{"compound": "amorphous InGaZnO4 capped with amorphous SiO2", "system": "added F atom (bonded to 1 Ga at 1.91 Å and 1 In at 2.20 Å with an angle of 154°; 6.4 Å into the amorphous InGaZnO4 from the interface) at an O vacancy with added F (charge +1; 6.4 Å into the amorphous InGaZnO4 from the interface) in a stack", "method": "PBEsol ΔSCF on HSE06 geometries", "remark": "atoms' shifts narrowly missed their lab check; one small model of the interface", "F 1s BE vs. amorphous InGaZnO4 VBM (calibrated to one measured line) [eV]": 684.00}
{"compound": "bixbyite In2O3", "system": "Zn substituting for In complexed with Si substituting for In, charge state 0, at the In site coordinated by 6 O at 2.13–2.23 Å", "method": "r2SCAN", "remark": "such values missed their lab check", "initial-state O 1s BE shift vs. pristine bulk (one atom, 3.2 Å from defect center) [eV]": -0.71, "initial-state ΔE_B(O 1s), defective minus perfect crystal, for a single atom 3.6 Å from the defect centre (lower signed value of 2 site types there) [eV]": -0.74, "initial-state ΔE_B(O 1s) w.r.t. perfect crystal (one atom at r = 3.6 Å from defect center, higher-valued of 2 site types at this r) [eV]": 0.27, "initial-state O 1s BE shift vs. pristine bulk (one atom, 3.7 Å from defect center) [eV]": -0.35, "initial-state O 1s BE shift vs. pristine bulk (one atom, 4.0 Å from defect center) [eV]": -0.32}
{"compound": "cubic Y2O3", "space_group": "Ia-3", "system": "O vacancy defect complexed with Al substituting for Y, defect charge +2, C1 point symmetry", "method": "PBEsol at r²SCAN's lattice", "remark": "the structure may be metastable in r2SCAN", "⟨d(Al–O)⟩ over 4 O neighbors of the defect Al [Å]": 1.848}
{"compound": "Aurivillius-phase SrBi2Ta2O9", "space_group": "Cmc21", "system": "Li substituting for Sr", "method": "r²SCAN with HSE06 band edges + a polaron self-interaction correction", "remark": "a charge may not be stable; the host's gap is unsure; the carriers probably lie mostly on the host's atoms; this method missed its lab check", "acceptor ionization energy (1-/0) [eV]": 0.84, "charge-state transition level (1-/0) under the CBM [eV]": 2.93}
{"compound": "SiMe3(NHSiMe3) adsorbed on chlorinated monoclinic HfO2(-111), with 2.3 terminal Cl and 6.9 bridging Cl per nm²", "system": "adsorbed without dissociation, 0.76/nm²", "method": "r²SCAN+rVV10", "shortest adsorbate-surface H(ads)···Cl(surf) contact (non-bonded) [Å]": 2.62}
{"compound": "water attack on the Si-O bond of Si(C3H7)(OH)2-OSiH3 that cleaves it with H3PO4 assistance, in aqueous solution (cluster model of a low-k dielectric or silane monolayer)", "system": "with 3 extra explicit water molecules and 1 M etchant, via an associative route", "method": "PBE0-D3(BJ)/SMD//B3LYP-D4", "remark": "this method missed its lab check", "relative free energy of the product complex (PC) at 25 °C, with the sum of the isolated reactants set to zero [kJ mol⁻¹]": 24.0}
{"compound": "Mo2N", "space_group": "I41/amd", "system": "interstitial Cr", "method": "optB86b-vdW on r²SCAN geometries", "remark": "not checked against measurements; the host's order may not be its lowest; the perfect host can distort, which makes this less sure", "E_sol(Cr) vs. bulk Cr [eV]": 4.40}
{"compound": "cubic zinc-blende AlN with 12.5% of the cations substituted by Ga and 12.5% by La", "system": "fully relaxed, single Al36Ga6La6N48 SQS", "method": "r²SCAN+rVV10", "ECN of N": 3.6, "mean interatomic distance from N to its bonded neighbors [Å]": 1.921}